Compound, Symmetry, Case, Functional, Remark, Result
wurtzite AlN, -, "As_N defect, charge +3, spin 1/2, about C1 symmetry, nucleus: Al with 4 N at 1.86 to 1.91 Å, 4.96 Å from the atom with the most spin", DFT-HSE06, -, quadrupole coupling eQVzz/h of ²⁷Al -4.10 MHz; field-gradient asymmetry η 0.73; net spin on the atom (in its Voronoi cell) 0.007 electrons; net s spin on the atom (in its PAW sphere) 0.001 electrons; net p spin on the atom (in its PAW sphere) 0.004 electrons; net d spin on the atom (in its PAW sphere) 0.002 electrons
"surface-bound MoO2(HCl)(NH) on (001)-oriented, Mo/N-terminated beta-phase Mo2N", -, -, RPBE//rev-vdW-DF2, "the same calculation in rev-vdW-DF2 missed its lab check; some starts fell apart, so it may be short-lived", "formation energy (against Mo(s), HCl(g), NH3(g), H2O(g) and H2(g)) -1.44 eV"
clean C54-TiSi2(001) surface, -, "reaction Hf(OiPr)4 → Hf(OiPr)3* + OiPr* (with further changes of bonds; Hf(OiPr)4 = tetraisopropoxohafnium), A = 1.57 nm² per cell", rev-vdW-DF2//r²SCAN+rVV10, r2SCAN+rVV10 missed its lab check on barriers; a higher saddle may lie on the way; a lower path may exist; includes a rearrangement of the surface; other bonds change too; the slab has a lower form, activation barrier (from the adsorbed state) 0.70 eV
"amorphous Si3N4 with F and NH surface densities of 4.3 and 4.3 nm⁻², respectively", -, "reaction N-H* + Hf(NMe2)4 → N-Hf(NMe2)3* + HNMe2 (Hf(NMe2)4 = tetrakis(dimethylamido)hafnium), A = 1.16 nm² per cell", optB88-vdW//r²SCAN+rVV10, r2SCAN+rVV10 missed its lab check on barriers; crowded by its periodic images; its edge-sharing tetrahedra may be unusually reactive; one patch of a glass that a learned potential made; the slab has a lower form, activation barrier (from the adsorbed state) 0.60 eV; transition-state energy (relative to the separated reactants) -0.89 eV
OH-covered amorphous SiO2 (4.1 nm⁻²), -, "etch step (*O)3Si(OH) + SF4(g) → (*O)3SiF + SF3(OH)(g) (SF4 replacing OH), one Si at the site coordinated before the step to O at 1.59, 1.61, 1.64 and 1.65 Å, 1.45 nm² simulation cell", r²SCAN+rVV10, "one patch of a glass that a learned potential made; one site of one small amorphous model; the surface is metastable, as it has a lower form", Si-F distance at the transition state (a bond that the reaction forms) 2.15 Å; O-S distance at the transition state (a bond that the reaction forms) 2.14 Å; F-S distance at the transition state (a bond that the reaction breaks) 2.46 Å; Si-O distance at the transition state (a bond that the reaction breaks) 1.71 Å; lower bound on the transition state's imaginary frequency 173 cm-1
adsorbate-free buckled-dimer Si(100)-p(2×2) surface, -, "one impact of a neutral 25 eV Ar atom, normal impact on a slab at 0 K, aimed 0.1 Å away from the topmost Si, with a top Si atom 0.10 Å off the incident axis and another Si, 1.4 Å deep, 1.82 Å off it", r²SCAN molecular dynamics, "not checked against measurements; one trajectory, not a mean", "number of the slab's bonds left broken (between the atoms that remain, after relaxing) 4; number of new bonds in the slab (between the atoms that remain, after relaxing) 8"
O2Zr, "P42/nmc, no. 137", Na_Zr defect, DFT-r2SCAN, this charge state isn't settled, "distance from the Na atom to its nearest neighbour, O (charge +3) 2.17 Å; displacement of the Na atom from the lattice site (charge +3) 0.36 Å; distance from the Na atom to its nearest neighbour, O (charge -1) 2.23 Å; displacement of the Na atom from the lattice site (charge -1) 0.08 Å"
rock salt AlN with Ga on 16.7% of the cation sites, -, "stress-free, one quasi-random Al40Ga8N48 cell", DFT-r2SCAN, -, lattice constant a 4.071 Å
cyclo[C(CCH)CCCHCH] adsorbed on Ir(211), -, -, RPBE//rev-vdW-DF2, the same calculation in rev-vdW-DF2 missed its lab check, formation energy (against CH4(g) and H2(g)) 9.73 eV
diamond-cubic Ge, Fd-3m, "interstitial P, charge +1, no free-carrier scattering, 1e20 defects/cm³", r²SCAN + T-matrix and Boltzmann transport, this method missed its lab check on dopants that give free carriers, mean phonon-defect scattering rate from the force-constant change alone (0.5 THz) 1.4 ns⁻¹; mean phonon-defect scattering rate from the force-constant change alone (1 THz) 150 ns⁻¹; mean phonon-defect scattering rate from the force-constant change alone (1.5 THz) 58 ns⁻¹; mean phonon-defect scattering rate from the force-constant change alone (2 THz) 91 ns⁻¹; mean phonon-defect scattering rate from the force-constant change alone (3 THz) 73 ns⁻¹; mean phonon-defect scattering rate from the force-constant change alone (4 THz) 33 ns⁻¹
surface reaction chd(ads) → cyclo[CH2CHCHCHCHCH](ads) + H(ads) on Co(0001), -, "chd: 1,3-cyclohexadiene", optB88-vdW//rev-vdW-DF2, the same calculation in rev-vdW-DF2 missed its lab check, activation barrier from the adsorbed reactant 0.20 eV; energy of the transition state relative to the gas-phase reactant -1.40 eV
wet-etch step in which aqueous OH⁻ breaks the Ga-As bond of the GaAs cluster model Ga(OH)2(H2O)-AsH2, -, "6 additional explicit water molecules, 1 M etchant, hydrolysis", LC-ωPBE-D3(BJ)/SMD//B3LYP-D4, "this method missed its lab check; the change with temperature is unreliable; rough, as its top isn't a saddle; the metal has fewer neighbors than in many solids, so may react far more easily than its film; the metal may hold too few waters; ωB97M-V's barriers on metals are below measured ones", "log10 of the Eyring rate per bond in s⁻¹ (80 °C, 1 mol/L of etchant) 1.9"